2H-WSe2, (N_Se–O_Se) defect complex, 2H polytype, at the measured lattice, charge -1, atom: N with 3 W at 2.02 Å and 1 O at 2.40 Å, part of the defect | PBEsol ΔSCF on r²SCAN geometries (remark: such values missed their lab check) | N 1s XPS chemical shift vs. N on the Se site (q = -1) -0.11 eV
monoclinic HfO2, (S_O–H_i) defect complex, charge +3, at a 3-fold site of O, C1 symmetry, local vibrational mode: the 2nd highest of 2, a bend or wag of H across its bond to O | DFT-r2SCAN | change in harmonic vibrational frequency on ¹⁸O labelling of one ¹⁶O lying 0.98 Å from the H of the defect -2.9 1/cm
α-cristobalite SiO2(101) surface with 4.9 single silanol groups per nm², Ga atom (in C6H19GaHfN3O2; bonded to 2 O, and to 2 O of the surface) of the adsorbed product of the step Ga-O-H* + Hf(NMe2)4 → Ga-O-Hf(NMe2)3* + HNMe2 (earlier: GaMe3 binds at O-H and loses Me as CH4, then H2O replaces the grafted group's Me with OH, releasing CH4 (twice)), coverage 0.61 per nm² | r²SCAN+rVV10 (remark: the product may have lower forms) | distance from Ga to its nearest bonded O neighbour 1.77 Å | maximum bond distance r_max(Ga–O) 1.80 Å | minimum Ga–O bond distance to the substrate 1.80 Å | longest adsorbate–surface Ga–O bond 2.03 Å | height z (z = 0 at the top heavy atom of the adsorbate-free surface) 0.8 Å
a-In2O3, In atom (bonded to 5 O; 3.76 Å from the defect) at an O vacancy holding one H (charge +1; as H on metal; the missing O was bonded to 3 In; nearest metals In at 2.0 Å, In at 2.2 Å, In at 2.5 Å, In at 3.2 Å and In at 3.7 Å) | DFT-r2SCAN (remark: such values missed their lab check, which had only other elements; a learned potential made the glass; the sign means little, as η is near 1) | quadrupole coupling constant C_Q of ¹¹⁵In -196 MHz | quadrupolar asymmetry 0.91
a-In–Ga–Zn–O with cation ratio In:Ga:Zn = 4:2:3, Zn atom (bonded to 4 O; 2.40 Å from the defect) at interstitial H (charge +1; as a hydroxyl; nearest metals Zn at 2.4 Å, Zn at 2.5 Å, Zn at 2.6 Å, In at 2.8 Å and In at 3.6 Å) | DFT-r2SCAN (remark: not checked against measurements; a learned potential made the glass; includes a lasting rearrangement of the glass; without the cell's charged background, about 0.2 eV higher per unit of positive charge; with the core hole its sign may differ) | initial-state chemical shift of the Zn 1s binding energy from its mean in the defect-free film 0.06 eV | ΔE_B(Zn 1s, initial state) with respect to the same site in the defect-free cell 0.03 eV
interstitial H in a-InGaZnO4 at a reduced density of 5.24 g/cm³, 168-atom sample no. 5 | HISS + transition-state theory with r²SCAN prefactors (remark: a learned potential made the glass; the activation energy is too high, to judge by measurements) | log10 of the defect diffusion coefficient in cm²/s for charge state +1 at 100 °C -19.0 | log10 of the defect diffusion coefficient in cm²/s for charge state +1 at 200 °C -15.0 | log10 of the defect diffusion coefficient in cm²/s for charge state +1 at 300 °C -12.6 | log10 of the defect diffusion coefficient in cm²/s for charge state +1 at 400 °C -10.9
S in place of one Si atom 2.5 Å below the Si-terminated tetragonal WSi2(112) surface | rev-vdW-DF2 (remark: this method missed its lab check on pure metals) | S_Si defect formation energy with chemical potentials from gas-phase H2S minus H2 for S and the elemental solid for Si 0.76 eV | ΔE_seg (this site minus the equivalent site at 4.4 Å depth) -0.11 eV
H-covered Si0.5Ge0.5(100)-(2×1) in which both atoms of every dimer carry one H each, reaction Ge-H* + HfCl4 → Ge-Cl* + HfHCl3, 1.22 nm² cell, gas at 10 Pa | transition-state theory on r²SCAN+rVV10 (remark: this method missed its lab check on sticking probabilities; one random arrangement of the alloy; with estimated vibrations) | log10 of the net rate per site in s⁻¹ at 150 °C, ignoring competing reactions -10.8 | log10 of the net rate per site in s⁻¹ at 250 °C, ignoring competing reactions -8.0 | log10 of the net rate per site in s⁻¹ at 350 °C, ignoring competing reactions -6.5 | log10 of the net rate per site in s⁻¹ at 450 °C, ignoring competing reactions -5.6
AlMe2Cl adsorbed on GaN(0001), with NH2 on three in four of the top Ga atoms and NH3 on the rest, coverage 0.95 per nm², intact | r²SCAN+rVV10 (remark: not checked against measurements; the slab has an unscreened polarization field; counts from the monomer, though the vapour can be largely dimers) | adsorption energy, defined as E(adsorbate/surface) − E(surface) − E(free adsorbate) -1.40 eV
(111) facet of CaF2, reaction Ca* + 2 F* + 2 CH4(g) → Ca vacancy + Ca(CH3)2(g) + 2 HF(g) at a top Ca atom (originally bonded to 7 F), 1.52 nm² cell | r²SCAN+rVV10 (remark: this method missed its lab check on which materials etch) | net reaction energy per atom removed 12.17 eV
amorphous oxide of In and Zn in the atomic ratio 1:3, O atom (bonded to 1 In and 3 Zn; 3.89 Å from the defect) at an O vacancy holding one H (charge +1; as H on metal; the missing O was bonded to 1 In and 3 Zn; nearest metals Zn at 1.7 Å, In at 2.1 Å, Zn at 2.2 Å, Zn at 2.5 Å and Zn at 3.1 Å) | HSE06 on r²SCAN geometries (remark: such values missed their lab check; a learned potential made the glass) | ¹⁷O quadrupolar coupling constant C_Q 2.66 MHz
an O vacancy near the interface of Al2O3 on GaN(0001), 2.7 Å into the amorphous Al2O3 from interface 1, the Ga face, (0001), of GaN against Al2O3, at a site bonded to 3 Al | DFT-HSE06 (remark: one site in one model; the carrier is trapped on other atoms nearby; this method missed its lab check) | 69Ga isotropic hyperfine interaction at the main spin-bearing atom, charge state +1 1182.6 MHz
gaseous [(GaI3)2]⁻, doublet, rearranged, anion of: gallium triiodide dimer | ωB97X-D3(BJ) | zero-point vibrational energy 0.131 eV | min. harmonic vib. freq. 17 1/cm | highest harmonic vibrational frequency 278 1/cm
wurtzite ZnO (No. 186), Sn_Zn center, charge +1, spin 1/2, about C3v symmetry, nucleus: O with 4 Zn at 1.97 to 2.02 Å, 3.17 Å from the atom with the most spin | DFT-HSE06 (remark: probably depends on the cell's size) | ¹⁷O principal hyperfine coupling constant (smallest in magnitude) -29.4 MHz | ¹⁷O principal hyperfine coupling constant (middle by magnitude) -29.4 MHz | principal component of A(¹⁷O) with the largest absolute value -33.9 MHz | core-polarization contribution to the ¹⁷O isotropic hyperfine coupling constant 0.39 MHz
gas-phase dissociative ionization e⁻ + (SiMeCl2)2 → CH3SiClSiCl2CH3 + Cl⁺ + 2 e⁻, parent molecule: 1,1,2,2-tetrachloro-1,2-dimethyldisilane | B2GP-PLYP-D3(BJ)//ωB97X-D3(BJ) (remark: not checked against measurements) | minimum energy thermochemically required for the reaction at 0 K 17.55 eV
Ru(0001) with a terrace Cl density of 1.0 per nm², etch step *RuOCl + *Cl → RuOCl2(g) (the Ru is an adatom, and takes Cl from the terrace), 1.01 nm² cell | RPBE//r²SCAN+rVV10 (remark: not checked against measurements; a higher saddle may lie on the way; its electronic state is in doubt) | activation barrier 1.22 eV | E_a,rev (from the adsorbed products) 0.53 eV